Crystal  Case  Theory  Remark  Electrostatic potential offset of layer 2 relative to layer 1 (averaged over each layer's atoms, layers labelled from the bottom) [mV]  Electrostatic potential offset of layer 3 relative to layer 2 (averaged over each layer's atoms, layers labelled from the bottom) [mV]  Electrostatic potential offset of layer 4 relative to layer 3 (averaged over each layer's atoms, layers labelled from the bottom) [mV]  Electrostatic potential offset of layer 5 relative to layer 4 (averaged over each layer's atoms, layers labelled from the bottom) [mV]  Electrostatic potential offset of layer 6 relative to layer 5 (averaged over each layer's atoms, layers labelled from the bottom) [mV]
6-layer WSe2 stacked as AbA BcB CaC AbA CaC AbA (anion sites upper case, cation sites lower case)  site order: bottom to top, uppercase = anion  rev-vdW-DF2  not checked against measurements  -42.8  -53.3  -51.4  50.3  -61.0